| crystal | symmetry | case | functional | remark | result |
|---|---|---|---|---|---|
| KNaNdO5Ta | P4/nmm | substitutional F on the O site (F_O), 8j site at (0.02, 0.02, 0.67) | r²SCAN with HSE06 band edges | further charges may be stable; 4f levels left out | donor level (1+/0) above E_v 4.38 eV; donor level (1+/0) below E_c 0.59 eV |
| scheelite-type BaO4W | I4_1/a | substitutional N on the O site (N_O) | HSE06 | - | triple donor level (3+/2+) above E_v 0.97 eV; triple donor level (3+/2+) below E_c 5.34 eV; acceptor level (0/1-) above E_v 2.65 eV; acceptor level (0/1-) below E_c 3.67 eV |
| GaMg2N4Sb | Pmn2_1 | Mg-on-Ga antisite (Mg_Ga) | HSE06 | further charges may be stable | acceptor level (0/1-) above E_v 0.55 eV; acceptor level (0/1-) below E_c 2.09 eV |
| N2OSi2 | Cmc2_1 | F-vacancy pair (F_O–V_Si) | HSE06 | F_O–v_Si(-3) may not be converged | triple acceptor level (2-/3-) above E_v 3.68 eV; triple acceptor level (2-/3-) below E_c 2.92 eV |
| monoclinic HfO2 | P2_1/c | N-Ti pair (N_O–Ti_Hf) | HSE06 | - | triple donor level (3+/2+) above E_v 1.72 eV; triple donor level (3+/2+) below E_c 3.97 eV; transition level (2+/1-) above E_v 1.90 eV; transition level (2+/1-) below E_c 3.78 eV; double acceptor level (1-/2-) above E_v 4.25 eV; double acceptor level (1-/2-) below E_c 1.44 eV |
| lithium magnesium silicide (Li2MgSi) | P-43m | Mg-on-Li antisite (Mg_Li), Wyckoff 3d, x = 0.5, y = 0, z = 0 | HSE06 | - | donor level (1+/0) above E_v 0.48 eV; donor level (1+/0) below E_c 0.02 eV |
| magnesium zinc nitride (MgZn2N2) | P-3m1 | substitutional Al on the Zn site (Al_Zn) | DD-RSH-CAM | - | donor level (1+/0) above E_v 1.62 eV; donor level (1+/0) below E_c 0.00 eV |
| ordered Cd0.2Zn0.8Te0.8S0.2 | Imm2 | Cd vacancy (V_Cd) | HSE06 | - | double acceptor level (1-/2-) above E_v 0.57 eV; double acceptor level (1-/2-) below E_c 1.44 eV |